First-principles data

| Formula | Case | Method | Remark | Activation energy from the adsorbed state [eV] | TS energy relative to isolated reactants [eV] | Transition-state energy relative to the adsorbed products [eV] |
|---|---|---|---|---|---|---|
| α-cristobalite SiO2(101) with 4.9 single silanols per nm² | reaction O-SiHCl2* + H2O → O-SiCl2(OH)* + H2 (co-reactant's ligand exchange; following O-H* + SiHCl3 → O-SiHCl2* + HCl; the grafted Si is bonded to one O of the surface), 1.63 nm² cell | HSE06-D3(BJ)//r2SCAN+rVV10 with a ωB97M-V cluster correction | r2SCAN+rVV10 missed its lab check on barriers | 1.50 | 0.81 | 2.04 |